Calculated properties

Formula  Symmetry  Case  Theory  Result
rutile VO2  P42/mnm  +1.5% uniaxial strain along [110], other dimensions held  HSE06  largest local magnetic moment (spin contribution) 1.026 Bohr magnetons
Mn2HfBa3O9  #164  under +4.5% shear between [0001] and [11-20]  mBJ  largest local magnetic moment (spin contribution) 2.507 Bohr magnetons
Mg3MnO4  Pmmm  +0.8% biaxial strain in the (010) plane  LDA  largest local magnetic moment (spin contribution) 4.058 Bohr magnetons; MAE (positive for easy axis) 0.010 meV/atom; magnetocrystalline anisotropy energy density (positive for an easy axis) 0.176 MJ/m³; orbital moment m_orb of the most strongly magnetic element 0.003 Bohr magnetons; elastic strain energy 1.143 meV/atom; average in-plane normal stress (+ tensile, − compressive) 2.411 GPa
Mg2MnSe3  Imm2  at 4 GPa  MS2  largest local magnetic moment (spin contribution) 4.215 Bohr magnetons